Lu,Nb:HfO2, orthorhombic Pbcn, 6.25% Lu + 6.25% Nb on cation sites, no applied stress, one SQS realization with cell contents Hf28Lu2Nb2O64 / r²SCAN+rVV10 (remark: not checked against measurements) / smallest of the three pseudocubic lattice parameters: 4.907 angstrom / b_pc (a_pc ≤ b_pc ≤ c_pc): 5.205 angstrom / length of the longest pseudocubic cell edge: 5.718 angstrom
O-deficient monoclinic Hf0.25Zr0.75O2 (P21/c) with 1.56% of O sites vacant and uncompensated, no applied stress, one SQS realization with cell contents Zr24Hf8O63 / HSE (remark: not checked against measurements) / smallest of the three pseudocubic lattice parameters: 5.144 angstrom / b_pc (a_pc ≤ b_pc ≤ c_pc): 5.192 angstrom / length of the longest pseudocubic cell edge: 5.313 angstrom
antipolar Pbca phase of HfO2 with 6.25% of the cations replaced by Al, another 6.25% by Sc and 3.12% of the O atoms removed for charge compensation, no applied stress, one SQS realization with cell contents Hf28Al2Sc2O62 / r²SCAN (remark: not checked against measurements) / smallest of the three pseudocubic lattice parameters: 5.003 angstrom / b_pc (a_pc ≤ b_pc ≤ c_pc): 5.045 angstrom / length of the longest pseudocubic cell edge: 5.195 angstrom
C:ZrO2 in the antipolar Pbca phase, 12.5 cation% C, no applied stress, one SQS realization with cell contents Zr28C4O64 / r²SCAN (remark: not checked against measurements) / smallest of the three pseudocubic lattice parameters: 5.043 angstrom / b_pc (a_pc ≤ b_pc ≤ c_pc): 5.141 angstrom / length of the longest pseudocubic cell edge: 5.304 angstrom
ferroelectric Pca21-phase HfO2 with uncompensated V_O (1.56% of O sites), clamping: polar-phase (111) plane at 0% biaxial strain, orientation: lowest in energy for this phase, cell: Hf32O63 / r²SCAN (remark: not checked against measurements) / smallest of the three pseudocubic lattice parameters: 5.030 angstrom / b_pc (a_pc ≤ b_pc ≤ c_pc): 5.052 angstrom / length of the longest pseudocubic cell edge: 5.242 angstrom
tetragonal (P42/nmc) Hf0.5Zr0.5O2 with Gd on 6.25% of the cation sites and compensating vacancies on 1.56% of the O sites, clamped to the polar phase's (111) plane at +2% biaxial strain, in its own lowest orientation, one quasi-random Hf15Zr15Gd2O63 cell / DFT-LDA (remark: not checked against measurements; the tetragonal cell is distorted, and is tetragonal only on average) / smallest of the three pseudocubic lattice parameters: 5.077 angstrom / b_pc (a_pc ≤ b_pc ≤ c_pc): 5.093 angstrom / length of the longest pseudocubic cell edge: 5.161 angstrom
Hf0.5Zr0.5O2 in the antipolar Pbca phase with Sc substituting on 6.25% of cation sites and O-site vacancies on 1.56% (compensating) plus 3.12% (uncompensated) of O sites, no applied stress, one SQS realization with cell contents Hf15Zr15Sc2O61 / DFT-LDA (remark: not checked against measurements) / smallest of the three pseudocubic lattice parameters: 4.973 angstrom / b_pc (a_pc ≤ b_pc ≤ c_pc): 5.000 angstrom / length of the longest pseudocubic cell edge: 5.183 angstrom
monoclinic (P21/c) Hf0.5Zr0.5O2 with Fe on 6.25% of the cation sites and compensating vacancies on 1.56% of the O sites, stress-free, one quasi-random Hf15Zr15Fe2O63 cell / HSE (remark: not checked against measurements) / smallest of the three pseudocubic lattice parameters: 5.136 angstrom / b_pc (a_pc ≤ b_pc ≤ c_pc): 5.165 angstrom / length of the longest pseudocubic cell edge: 5.307 angstrom
O-deficient t-ZrO2 (P42/nmc) with 1.56% of O sites vacant and uncompensated, clamping: polar-phase (001) plane at +2% biaxial strain, orientation: lowest in energy for this phase, cell: Zr32O63 / DFT-LDA (remark: not checked against measurements; the tetragonal cell is distorted, and is tetragonal only on average) / smallest of the three pseudocubic lattice parameters: 5.090 angstrom / b_pc (a_pc ≤ b_pc ≤ c_pc): 5.117 angstrom / length of the longest pseudocubic cell edge: 5.317 angstrom
antipolar orthorhombic (Pbca) Hf0.5Zr0.5O2 with Ge on 6.25% of the cation sites, clamped to the polar phase's (001) plane at +3% biaxial strain, in its own lowest orientation, one quasi-random Hf15Zr15Ge2O64 cell / DFT-LDA (remark: not checked against measurements) / smallest of the three pseudocubic lattice parameters: 4.824 angstrom / b_pc (a_pc ≤ b_pc ≤ c_pc): 5.126 angstrom / length of the longest pseudocubic cell edge: 5.371 angstrom
polar o-ZrO2 with 3.12% of the cations replaced by Ca and 1.56% of the O sites left vacant as compensation, on a (111) polar-phase template at -2% epitaxial strain, in its own energetically favored orientation, one Zr31CaO63 quasirandom configuration / GGA-PBEsol (remark: not checked against measurements) / smallest of the three pseudocubic lattice parameters: 5.024 angstrom / b_pc (a_pc ≤ b_pc ≤ c_pc): 5.061 angstrom / length of the longest pseudocubic cell edge: 5.214 angstrom
tetragonal (P42/nmc) ZrO2 doped with Ca on 3.12% of the cation sites, with compensating vacancies on 1.56% and uncompensated vacancies on 1.56% of the O sites, no applied stress, one SQS realization with cell contents Zr31CaO62 / HSE (remark: not checked against measurements) / smallest of the three pseudocubic lattice parameters: 5.082 angstrom / b_pc (a_pc ≤ b_pc ≤ c_pc): 5.084 angstrom / length of the longest pseudocubic cell edge: 5.184 angstrom
polar o-HfO2 with 3.12% of the cations replaced by Mg and 1.56% of the O sites left vacant as compensation, on a (111) polar-phase template at +2% epitaxial strain, in its own energetically favored orientation, one Hf31MgO63 quasirandom configuration / r²SCAN (remark: not checked against measurements) / smallest of the three pseudocubic lattice parameters: 5.072 angstrom / b_pc (a_pc ≤ b_pc ≤ c_pc): 5.098 angstrom / length of the longest pseudocubic cell edge: 5.295 angstrom
Lu-Ta co-doped m-ZrO2 (P21/c), 12.5 cat% Lu and 12.5 cat% Ta, no applied stress, one SQS realization with cell contents Zr24Lu4Ta4O64 / r²SCAN+rVV10 (remark: not checked against measurements) / smallest of the three pseudocubic lattice parameters: 5.119 angstrom / b_pc (a_pc ≤ b_pc ≤ c_pc): 5.232 angstrom / length of the longest pseudocubic cell edge: 5.273 angstrom
ZrO2 in the monoclinic P21/c phase with cation-site fractions of 6.25% Al and 6.25% Sc and a compensating O-site vacancy fraction of 3.12%, no applied stress, one SQS realization with cell contents Zr28Al2Sc2O62 / GGA-PBEsol (remark: not checked against measurements) / smallest of the three pseudocubic lattice parameters: 5.133 angstrom / b_pc (a_pc ≤ b_pc ≤ c_pc): 5.166 angstrom / length of the longest pseudocubic cell edge: 5.270 angstrom
tetragonal (P42/nmc) ZrO2 with Si on 6.25% of the cation sites, clamped to the polar phase's (001) plane at -2% biaxial strain, in its own lowest orientation, one quasi-random Zr30Si2O64 cell / r²SCAN (remark: not checked against measurements) / smallest of the three pseudocubic lattice parameters: 4.958 angstrom / b_pc (a_pc ≤ b_pc ≤ c_pc): 5.119 angstrom / length of the longest pseudocubic cell edge: 5.222 angstrom
antipolar Pbca-HfO2 with 12.5% of the host cations replaced by gadolinium and 12.5% by tantalum, no applied stress, one SQS realization with cell contents Hf24Gd4Ta4O64 / r²SCAN+rVV10 (remark: not checked against measurements) / smallest of the three pseudocubic lattice parameters: 5.025 angstrom / b_pc (a_pc ≤ b_pc ≤ c_pc): 5.082 angstrom / length of the longest pseudocubic cell edge: 5.241 angstrom
t-Hf0.5Zr0.5O2 (space group P42/nmc) with 6.25% Si on cation sites and 1.56% uncompensated V_O per O site, no applied stress, one SQS realization with cell contents Hf15Zr15Si2O63 / HSE (remark: not checked against measurements; the tetragonal cell is distorted, and is tetragonal only on average) / smallest of the three pseudocubic lattice parameters: 5.037 angstrom / b_pc (a_pc ≤ b_pc ≤ c_pc): 5.062 angstrom / length of the longest pseudocubic cell edge: 5.199 angstrom
Mg-doped tetragonal (P42/nmc) HfO2 with Mg on 6.25% of cation sites and compensating vacancies on 3.12% of O sites, no applied stress, one SQS realization with cell contents Hf30Mg2O62 / r²SCAN (remark: not checked against measurements; the tetragonal cell is distorted, and is tetragonal only on average) / smallest of the three pseudocubic lattice parameters: 5.073 angstrom / b_pc (a_pc ≤ b_pc ≤ c_pc): 5.073 angstrom / length of the longest pseudocubic cell edge: 5.154 angstrom
antipolar orthorhombic (Pbca) HfO2 with Si on 3.12% of cation sites and uncompensated O vacancies on 1.56% of O sites, no applied stress, one SQS realization with cell contents Hf31SiO63 / DFT-LDA (remark: not checked against measurements) / smallest of the three pseudocubic lattice parameters: 4.942 angstrom / b_pc (a_pc ≤ b_pc ≤ c_pc): 5.010 angstrom / length of the longest pseudocubic cell edge: 5.179 angstrom
antipolar orthorhombic (Pbca) HfO2 with Fe on 18.8% of the cation sites and compensating vacancies on 4.69% of the O sites, stress-free, one quasi-random Hf26Fe6O61 cell / DFT-LDA (remark: not checked against measurements) / smallest of the three pseudocubic lattice parameters: 4.929 angstrom / b_pc (a_pc ≤ b_pc ≤ c_pc): 4.989 angstrom / length of the longest pseudocubic cell edge: 5.140 angstrom
HfO2 in the monoclinic P21/c phase with Zr on 25% of cation sites, the dopants occupying adjacent cation planes in turn, planes perpendicular to the polar-phase b axis, relaxed lattice, Hf24Zr8O64 simulation cell / HSE / smallest of the three pseudocubic lattice parameters: 5.133 angstrom / b_pc (a_pc ≤ b_pc ≤ c_pc): 5.180 angstrom / length of the longest pseudocubic cell edge: 5.307 angstrom
antipolar orthorhombic Pbca HfO2 with a calcium cation fraction of 3.12% and a compensating oxygen-vacancy concentration of 1.56% of O sites, on a (001) polar-phase template at +1% epitaxial strain, in its own energetically favored orientation, one Hf31CaO63 quasirandom configuration / r²SCAN (remark: not checked against measurements) / smallest of the three pseudocubic lattice parameters: 4.984 angstrom / b_pc (a_pc ≤ b_pc ≤ c_pc): 5.084 angstrom / length of the longest pseudocubic cell edge: 5.303 angstrom
polar o-ZrO2 with 6.25% of the cations replaced by Y and 1.56% of the O sites left vacant as compensation, on a (001) polar-phase template at +1% epitaxial strain, in its own energetically favored orientation, one Zr30Y2O63 quasirandom configuration / r²SCAN (remark: not checked against measurements) / smallest of the three pseudocubic lattice parameters: 5.066 angstrom / b_pc (a_pc ≤ b_pc ≤ c_pc): 5.138 angstrom / length of the longest pseudocubic cell edge: 5.349 angstrom
monoclinic (P21/c) ZrO2 with In on 6.25% of the cation sites and compensating vacancies on 1.56% of the O sites, clamped to the polar phase's (001) plane at -2% biaxial strain, in its own lowest orientation, one quasi-random Zr30In2O63 cell / GGA-PBEsol (remark: not checked against measurements) / smallest of the three pseudocubic lattice parameters: 4.959 angstrom / b_pc (a_pc ≤ b_pc ≤ c_pc): 5.152 angstrom / length of the longest pseudocubic cell edge: 5.385 angstrom
Tm-doped tetragonal (P42/nmc) Hf0.5Zr0.5O2 with Tm on 18.8% of cation sites and compensating vacancies on 4.69% of O sites, no applied stress, one SQS realization with cell contents Hf13Zr13Tm6O61 / r²SCAN+rVV10 (remark: not checked against measurements; nearer to cubic than to tetragonal) / smallest of the three pseudocubic lattice parameters: 5.115 angstrom / b_pc (a_pc ≤ b_pc ≤ c_pc): 5.119 angstrom / length of the longest pseudocubic cell edge: 5.120 angstrom
polar orthorhombic ZrO2 (space group 29) with a cation-site Ti fraction of 6.25%, on a (001) polar-phase template at +2% epitaxial strain, in its own energetically favored orientation, one Zr30Ti2O64 quasirandom configuration / r²SCAN+rVV10 (remark: not checked against measurements) / smallest of the three pseudocubic lattice parameters: 4.992 angstrom / b_pc (a_pc ≤ b_pc ≤ c_pc): 5.141 angstrom / length of the longest pseudocubic cell edge: 5.370 angstrom
La-doped tetragonal (P42/nmc) Hf0.5Zr0.5O2 with La on 6.25% of cation sites and compensating vacancies on 1.56% of O sites, on a (111) polar-phase template at 0% epitaxial strain, in its own energetically favored orientation, one Hf15Zr15La2O63 quasirandom configuration / r²SCAN+rVV10 (remark: not checked against measurements; the tetragonal cell is distorted, and is tetragonal only on average) / smallest of the three pseudocubic lattice parameters: 5.109 angstrom / b_pc (a_pc ≤ b_pc ≤ c_pc): 5.119 angstrom / length of the longest pseudocubic cell edge: 5.222 angstrom
Hf0.5Zr0.5O2:Sc (6.25 cat%) in the monoclinic P21/c phase with compensating V_O on 1.56% of sites, on a (001) polar-phase template at +2% epitaxial strain, in its own energetically favored orientation, one Hf15Zr15Sc2O63 quasirandom configuration / r²SCAN+rVV10 (remark: not checked against measurements) / smallest of the three pseudocubic lattice parameters: 5.135 angstrom / b_pc (a_pc ≤ b_pc ≤ c_pc): 5.141 angstrom / length of the longest pseudocubic cell edge: 5.346 angstrom
ZrO2:Co (9.38 cat%) in the monoclinic P21/c phase with compensating V_O on 4.69% of sites, no applied stress, one SQS realization with cell contents Zr29Co3O61 / HSE (remark: not checked against measurements) / smallest of the three pseudocubic lattice parameters: 5.153 angstrom / b_pc (a_pc ≤ b_pc ≤ c_pc): 5.155 angstrom / length of the longest pseudocubic cell edge: 5.308 angstrom
Nd-doped tetragonal (P42/nmc) ZrO2 with Nd on 12.5% of cation sites and compensating vacancies on 3.12% of O sites, no applied stress, one SQS realization with cell contents Zr28Nd4O62 / HSE (remark: not checked against measurements) / smallest of the three pseudocubic lattice parameters: 5.142 angstrom / b_pc (a_pc ≤ b_pc ≤ c_pc): 5.145 angstrom / length of the longest pseudocubic cell edge: 5.188 angstrom
tetragonal polymorph of HfO2 (P42/nmc) with 12.5% of its cation sites taken by La and 12.5% by Nb, no applied stress, one SQS realization with cell contents Hf24La4Nb4O64 / r²SCAN (remark: not checked against measurements; the tetragonal cell has distorted in this method) / smallest of the three pseudocubic lattice parameters: 5.140 angstrom / b_pc (a_pc ≤ b_pc ≤ c_pc): 5.159 angstrom / length of the longest pseudocubic cell edge: 5.298 angstrom